trigonal Sc2Au3In in P-3m1 by r2SCAN (remark: metallic, and in good metals electrons carry most of the heat) -> bulk over shear modulus 3.73, longitudinal sound speed 3.58 km/s, transverse sound speed 1.59 km/s, mean sound speed 1.79 km/s, Debye temperature 199 K, minimum lattice thermal conductivity 0.52 W/(m K)